Formula; System; Method; Remark; Areal Bader charge density of the bottom W [e/nm²]; Total Bader net charge of the TiN divided by cross-sectional area [e/nm²]; Areal Bader charge density of the top W [e/nm²]
bcc W(110) / 1 atomic plane of rock-salt TiN(001) / bcc W(110) junction; stack listed bottom to top, 15:12:15 surface unit cells, maximum strain 2.2%, twist between close-packed rows of successive crystals 8° then 8°; DFT-r2SCAN; "an idealized interface; a layer is distorted or partly rebuilt; a lower structure may exist"; 1.4; -3.1; 1.7